At the PW91 level, orthorhombic Ta3CN2 (Imm2) shows a near-Fermi-level density of states (DOS, window half-width ≈ 0.4 eV) of 0.233 states/eV per atom. According to PET-OMat-S (machine-learned potential), monoclinic Nb3Ni3SnGeSi2 (Pm) has a Voigt–Reuss–Hill shear modulus of 53.17 GPa, a Hill-averaged Young's modulus of 142.6 GPa, a ν (Hill average) of 0.341, a longitudinal wave speed c_L in a polycrystal of 5.472 km s⁻¹, a polycrystalline transverse sound velocity of 2.689 km s⁻¹ and an elastic-constant Debye temperature T_D of 357.8 K.